DFT results

Crystal & Symmetry & Case & Theory & Remark & Result \\
\hline
cubic diamond (carbon) & - & O on a lattice site paired with Be on a lattice site, charge -1, spin 1/2, about Cs symmetry, nucleus: C with 4 C at 1.53 to 1.55 Å, 2.33 Å from the atom with the most spin & DD-PBE0 on HSE06 geometries & - & isotropic ¹³C hyperfine coupling a 35.8 MHz; axial ¹³C hyperfine coupling b (A∥ = a + 2b) 3.79 MHz; net spin on the atom (in its Voronoi cell) 0.033 electrons \\
4H-silicon carbide & P6$_{3}$mc & Rh at the Si position, 4H polytype, charge -1, spin 1, on the hexagonal site of Si, about Cs symmetry, nucleus: C with 4 Si at 1.87 to 1.89 Å, 4.77 Å from the atom with the most spin, mean of 2 alike & DFT-HSE06 & the ground state is unsure & isotropic ¹³C hyperfine coupling a 8.47 MHz; axial ¹³C hyperfine coupling b (A∥ = a + 2b) 0.78 MHz; net spin on the atom (in its Voronoi cell) 0.015 electrons; net s spin on the atom (in its PAW sphere) 0.003 electrons; net p spin on the atom (in its PAW sphere) 0.007 electrons \\
α-Al2O3 & R-3c & C on O's site next to Ga on Al's site, charge 0, spin 1, about C1 symmetry, nucleus: C with 1 Ga at 1.90 Å and 3 Al at 1.94 to 2.13 Å, part of the defect and with the most spin & PBEsol on HSE06 geometries & - & isotropic ¹³C hyperfine coupling a 30.8 MHz; axial ¹³C hyperfine coupling b (A∥ = a + 2b) -32.1 MHz; net spin on the atom (in its Voronoi cell) 1.337 electrons \\